Simulation summary

Crystal  Space group  Case  Method  Remark  Result
Y3Sc3B2N8  R3m  -  GGA-PBEsol  without LO-TO splitting  highest optical phonon frequency at Γ 706 1/cm
Pd8Pb2Bi  C2/m  -  r2SCAN meta-GGA  -  formation enthalpy -0.25 eV per atom
Y3Ni  Cmcm  -  MACE-MPA-0 (machine-learned potential)  without LO-TO splitting  highest optical phonon frequency at Γ 151 1/cm
monoclinic F11O5Sb7  C2  2.5 GPa  GGA-PBEsol  -  cell parameter a 13.50 angstrom; unit-cell edge length b 5.301 angstrom; unit cell dimension c 8.888 angstrom; crystallographic density Dx 6.009 g/cm^3; mean nearest-neighbor separation 2.095 angstrom; minimum first-shell distance around O 2.045 angstrom